Calculations on the ligand transfer F* + AlCl(CH3)2 → Cl* + AlF(CH3)2, which hands Cl to a top Al atom (originally bonded to 6 F; already with 2 Cl in place of as many F) on six-coordinate site of α-AlF3(01-12) (1.92 nm² surface cell) with r2SCAN+rVV10 (remark: the ligand ends on another atom) yield a Cl-Al distance in the product between the atoms that were meant to bond of 4.79 Å. With transition-state theory on PBEsol with r2SCAN+rVV10's prefactor, we obtain for a single Mn atom adsorbed at the B step edge (triangular microfacet) of Mg(0001) (remark: the same calculation in r2SCAN+rVV10 missed its lab check on barriers) a hopping rate per path along the step edge, at its foot, at 25 °C of 1.3e+09 s⁻¹, a hopping rate per path along the step edge, at its foot, at 100 °C of 5.5e+09 s⁻¹, a hopping rate per path along the step edge, at its foot, at 250 °C of 3e+10 s⁻¹ and a hopping rate per path along the step edge, at its foot, at 400 °C of 7.5e+10 s⁻¹.